TaVO5 [Pnma] was studied in derived from a search for surface states (r2SCAN), where its surface-to-bulk band gap ratio (semilocal DFT) equals 90 %. InGaBr₃ [P2₁/c] was studied in derived from a search for surface states (r2SCAN+rVV10) (remark: may differ on a face or cut of like energy), where its surface-to-bulk band gap ratio (semilocal DFT) equals 98 %. Within derived from a search for surface states (r2SCAN), TlY3O6 [Ia-3] is found to have a surface-to-bulk band gap ratio (semilocal DFT) of 91 %. CaCd₂P₂ [P-3m1] was studied in derived from a search for surface states (r2SCAN+rVV10) (remark: may differ on a face or cut of like energy), where its surface-to-bulk band gap ratio (semilocal DFT) equals 98 %. chalcopyrite AgGaSe2 [I-42d] was studied in derived from a search for surface states (r2SCAN) (remark: may differ on a face or cut of like energy), where its surface-to-bulk band gap ratio (semilocal DFT) equals 100 %. Mg2GeO4 [Pnma] was studied in derived from a search for surface states (r2SCAN), where its surface-to-bulk band gap ratio (semilocal DFT) equals 96 %. Within derived from a search for surface states (r2SCAN), Y₃InO₆ [Ia-3] is found to have a surface-to-bulk band gap ratio (semilocal DFT) of 86 %. Ag₃BiTe₃ [R-3] was studied in derived from a search for surface states (r2SCAN+rVV10) (remark: may differ on a face or cut of like energy; a narrow gap among heavy atoms, without spin-orbit coupling), where its surface-to-bulk band gap ratio (semilocal DFT) equals 95 %. ordered Sn₀.₂₅Ge₀.₇₅O₂ [Immm] was studied in derived from a search for surface states (r2SCAN) (remark: may differ on a face or cut of like energy), where its surface-to-bulk band gap ratio (semilocal DFT) equals 78 %. Within derived from a search for surface states (r2SCAN), pyrite-type RuS₂ [Pa-3] is found to have a surface-to-bulk band gap ratio (semilocal DFT) of 73 %. ScGaO₃ [C2/m] was studied in derived from a search for surface states (r2SCAN), where its surface-to-bulk band gap ratio (semilocal DFT) equals 100 %. AgZn2AlS4 [I-42m] was studied in derived from a search for surface states (r2SCAN) (remark: may differ on a face or cut of like energy), where its surface-to-bulk band gap ratio (semilocal DFT) equals 90 %. Within derived from a search for surface states (r2SCAN+rVV10), luzonite Ga₀.₇₅Al₀.₂₅As [P-43m] is found to have a surface-to-bulk band gap ratio (semilocal DFT) of 88 %. Within derived from a search for surface states (r2SCAN), ordered In₁.₇₅Ga₀.₂₅O₃ [C2/c] (remark: may differ on a face or cut of like energy) is found to have a surface-to-bulk band gap ratio (semilocal DFT) of 81 %. Within derived from a search for surface states (r2SCAN), Mg3MoO6 [R3] (remark: a learned potential puts a cut that couldn't be used 0.43 J/m² lower) is found to have a surface-to-bulk band gap ratio (semilocal DFT) of 53 %. chalcopyrite ZnGeP2 [I-42d] was studied in derived from a search for surface states (r2SCAN) (remark: may differ on a face or cut of like energy), where its surface-to-bulk band gap ratio (semilocal DFT) equals 53 %.